Simulation summary

Mn at the Σ13 (510)[001] symmetric tilt grain boundary in bcc Mo, substituting for Mo 1.6 Å from the boundary plane, one solute atom per 0.76 nm²
functional: r²SCAN
remark: this method missed its lab check
E_seg vs. substitutional solute in bulk Mo (E_seg < 0: segregation favored): -0.01 eV